formula, case, method, result
the first transition state in the aqueous cleavage of the Si-N bond of Si(NH2)3-NHSi(OH)3 (a cluster model of silicon nitride) by HF with H3O⁺, "3 further explicit waters, etchant at 1 mol/L, its parts already together, associative path; at this point: Si-F forms", ωB97M-V/SMD//B3LYP-D4, Si-N Wiberg bond order (bond to the leaving group) 0.87; intrinsic atomic orbital charge on the central Si 1.80 e; intrinsic atomic orbital charge on the leaving N -1.21 e; Si-F Wiberg bond order (forming bond) 0.09
third transition state in the aqueous cleavage of the Si-N bond of Si(NH2)3-NHSiH3 (a cluster model of silicon nitride) by OH⁻ with N(CH3)4⁺, "3 further explicit waters, etchant at 1 mol/L, its parts already together, associative path; at this point: H transfer", ωB97M-V/SMD//B3LYP-D4, Si-N Wiberg bond order (bond to the leaving group) 0.49; intrinsic atomic orbital charge on the central Si 1.70 e; intrinsic atomic orbital charge on the leaving N -1.01 e
Si(SiH3)(NH2)2–NHSiH3 in aqueous solution, "pre-attack state, target bond denoted by the dash", ωB97M-V/SMD//B3LYP-D4, Si-N Wiberg bond order (bond to the leaving group) 0.77; intrinsic atomic orbital charge on the central Si 1.38 e; intrinsic atomic orbital charge on the leaving N -1.19 e; HOMO energy -9.149 eV; LUMO energy (may be a diffuse state) 0.913 eV
"first transition state in the aqueous cleavage of the Si-N bond of Si(OH)-NH at a corner of the cage Si4(NH)6, whose other corners bear H (a cluster model of silicon nitride) by acid hydrolysis with H3O⁺", "3 further explicit waters, etchant at 1 mol/L, associative path; at this point: Si-O forms", ωB97M-V/SMD//B3LYP-D4, Si-N Wiberg bond order (bond to the leaving group) 0.51; intrinsic atomic orbital charge on the central Si 1.77 e; intrinsic atomic orbital charge on the leaving N -0.95 e; Si-O Wiberg bond order (forming bond) 0.16
fifth transition state in the aqueous cleavage of the Si-N bond of SiF3-NHSiH3 (a cluster model of silicon nitride) by water (helped by H3PO4), "3 further explicit waters, etchant at 1 mol/L, associative path; at this point: Si-O breaks", ωB97M-V/SMD//B3LYP-D4, Si-N Wiberg bond order (bond to the leaving group) 0.52; intrinsic atomic orbital charge on the central Si 1.98 e; intrinsic atomic orbital charge on the leaving N -0.94 e
second transition state in the aqueous cleavage of the Si-N bond of SiH(NH2)2-NHSiH3 (a cluster model of hydrogen-rich nitride or polysilazane) by water (helped by H3PO4), "3 further explicit waters, etchant at 1 mol/L, associative path; at this point: 2 H transfers", ωB97M-V/SMD//B3LYP-D4, Si-N Wiberg bond order (bond to the leaving group) 0.80; intrinsic atomic orbital charge on the central Si 1.51 e; intrinsic atomic orbital charge on the leaving N -1.17 e
second transition state of the Si-N bond-breaking wet-etch reaction between aqueous HF and Si(NH2)2F-NHSiH3 (SiN_x cluster model), "2 further explicit waters, etchant at 1 mol/L, associative path; at this point: Si-O forms and 2 H transfers", ωB97M-V/SMD//B3LYP-D4, Si-N Wiberg bond order (bond to the leaving group) 0.67; intrinsic atomic orbital charge on the central Si 1.84 e; intrinsic atomic orbital charge on the leaving N -1.20 e; Si-O Wiberg bond order (forming bond) 0.33
Si(NHSiH3)2F-NHSiH3 (silicon nitride cluster model) + H2F3⁻ in water at the first intermediate of Si-N cleavage, "3 further explicit waters, etchant at 1 mol/L, associative path; at this point: adduct", ωB97M-V/SMD//B3LYP-D4, Si-N Wiberg bond order (bond to the leaving group) 0.74; intrinsic atomic orbital charge on the central Si 1.81 e; intrinsic atomic orbital charge on the leaving N -1.18 e